DFT results

Calculations on VNdGe3 (space group P6_3/mmc) with r²SCAN yield an atomic volume of 19.2 Å³/atom.